With HSE06 hybrid DFT, we obtain for N$_{\mathrm{O}}$-Sc$_{\mathrm{Hf}}$ in monoclinic HfO$_2$ (space group P2$_1$/c) (charge +1, spin 1/2, on the O site with 3 Hf at a mean 2.08 Å, about C1 symmetry, nucleus: O with 1 N at 1.39 Å, 2 Hf at 2.25 to 2.26 Å and 1 Sc at 2.26 Å, 1.39 Å from the atom with the most spin) a PAW-sphere p spin population of the atom of 0.080 electrons.
Calculations on the TS geometry for migration of atomic oxygen into the NiAl(100) surface terminated by Al (1.5 oxygen atoms nm⁻², on the path linking the energetically preferred shallow (≤ 2.15 Å) and deeper (2.15–4.3 Å) subsurface positions) with rev-vdW-DF2 yield a maximum atomic displacement d$_{max}$ in the host of 0.54 angstrom and a strain energy in the host matrix of 1.35 eV.
With ωB97M-V/SMD//B3LYP-D4 with no outer waters, we obtain for [Ag(C$_3$H$_2$O$_4$)(OH)]2- (solvent: water) (linear, singlet, ligand bound by 1 carboxyl O; ligand, in any protonation state: malonate) an Ag–ligand Wiberg bond order (carboxyl O donor) of 0.23 and an Ag–OH Wiberg bond index of 0.31.
Calculations on the ligand transfer Cl* + H(Me2amd) → Me2amd* + HCl (Me2amd = N,N'-dimethylacetamidinate), which hands Me2amd to a top Ni atom (originally bonded to 5 Cl) on NiCl$_2$(10-14) (1.44 nm² surface cell) with r2SCAN+rVV10 (remark: the saddle may be that of another motion) yield a nitrogen-nickel distance in the transition-state geometry, for the bond that forms of 1.97 angstrom, a hydrogen-chlorine distance in the transition-state geometry, for the bond that forms of 1.30 angstrom, a H-N separation at the saddle point (bond broken in the reaction) of 2.91 angstrom, a r‡(Cl-Ni), shorter of two cleaved bonds of 2.69 angstrom, a Cl–Ni distance at the saddle point, longer of two bonds broken by the reaction of 2.85 angstrom and a lower bound on the imaginary frequency of the transition state of 181 cm-1.
With r2SCAN meta-GGA, we obtain for a suspended 0.57 nm diameter [100]-oriented nanowire of W$_2$N (space group I4$_1$/amd) (9-atom W$_6$N$_3$ repeat unit, axial transport at 300 K) (remark: not checked against measurements; partly reconstructed from the ideal cut; magnetic here, unlike the bulk, perhaps spuriously) a ballistic Landauer conductance at μ − E$_F$ = -0.2 eV of 1.18 G₀, a ballistic Landauer conductance at μ − E$_F$ = -0.1 eV of 0.632 G₀, a ballistic Landauer conductance at μ − E$_F$ = +0.1 eV of 0.565 G₀ and a ballistic Landauer conductance at μ − E$_F$ = +0.2 eV of 1.34 G₀.
Calculations on an O atom (neighbours Ga at 1.83 Å (which has 5 O), Zn at 1.92 Å (4 O), Zn at 1.93 Å (3 O); 2.93 Å from the defect) at an O vacancy (charge 0; the missing O was bonded to 1 Ga and 3 Zn; nearest metals Zn at 1.4 Å, Zn at 1.8 Å, Zn at 1.8 Å, Ga at 3.2 Å and Zn at 3.2 Å) in amorphous GaZnO_x (Ga/Zn = 1/2) with HSE06 ΔSCF on r2SCAN geometries (remark: not checked against measurements; a learned potential made the glass; includes a lasting rearrangement of the glass) yield an O 1s binding energy relative to the average for oxygen in the defect-free film of 0.00 eV.
With all-electron r2SCAN ΔSCF on r2SCAN+rVV10 geometries, we obtain for a C atom (bonded to O and 3 C) of gaseous tert-butanol (tBuOH) (isolated-molecule calculation) a carbon 1s core-electron binding energy shift (ΔCEBE) from C bonded to 4 H in gaseous CH$_4$ of 1.33 eV.
Calculations on the reaction Ta(N(CH3)2)5(g) + (CH3)3CNH2(g) → TaN(s) + CH3C(CH2)CH3(g) + 5/2 C2H2(g) + 5 HCN(g) + 23/2 H2(g) with optB88-vdW//rev-vdW-DF2 (remark: this method missed its lab check, putting depositions too far uphill) yield an electronic reaction energy ΔE$_r$ of 17.30 eV, a reaction Gibbs energy at 200 °C with all gaseous species at partial pressures of 1 bar of 2.20 eV, a reaction Gibbs energy at 300 °C with all gaseous species at partial pressures of 1 bar of -0.31 eV and a reaction Gibbs energy at 400 °C with all gaseous species at partial pressures of 1 bar of -2.84 eV.